First-principles data

When AuPdSn₂ in P3̄m1, no. 164 is calculated with PET-OMat-S (machine-learned potential), the formation enthalpy is -0.36 eV/atom.
We ran PBE+D3(BJ) on a 2D form of Pt₂S₂SeTe in P3m1, no. 156 (1 monolayer) and found that its formation enthalpy is -0.26 eV/atom.
We ran DFT-PBE on WMoGe₂Si₂ in Amm2, no. 38 and found that its formation enthalpy is -0.20 eV/atom.
We ran DFT (LDA) on chalcopyrite CuAlSe2 in I-42d (remark: doubtful: it includes the strain energy of another functional's geometry) and found that its formation enthalpy is -0.62 eV/atom.
We ran PBE+D3 on LaInO3 in R-3c (remark: doubtful: it includes the strain energy of another functional's geometry) and found that its formation enthalpy is -2.48 eV/atom.
When Ga₃AlAs₄ in Cm, no. 8 is calculated with SCAN (remark: doubtful: it includes the strain energy of another functional's geometry), the formation enthalpy is -0.42 eV/atom.
We ran PBE+D3(BJ) on a 2D form of Sb₂Te₃ in R3̄m, no. 166 (1 monolayer) and found that its formation enthalpy is -0.03 eV/atom.
We ran DFT (LDA) on MgInAl₂Si₂ in Pmn2₁, no. 31 and found that its formation enthalpy is 0.04 eV/atom.
When Hg₃Zn₃Se₃TeS₂ in P31m, no. 157 is calculated with DFT-PBE, the formation enthalpy is -0.40 eV/atom.
Measurements on InSe (rhombohedral, R3m) find a formation enthalpy of -118 kJ/mol (298 K). When beta-InSe in P6₃/mmc, no. 194 is calculated with DFT (LDA) (remark: doubtful: it includes the strain energy of another functional's geometry), the formation enthalpy is -0.47 eV/atom.
When La₃AlO₆ in Cmc2₁, no. 36 is calculated with SevenNet-0 (machine-learned potential), the formation enthalpy is -3.42 eV/atom.
When PbSnBr₄ in C2/m, no. 12 is calculated with rev-vdW-DF2, the formation enthalpy is -1.07 eV/atom.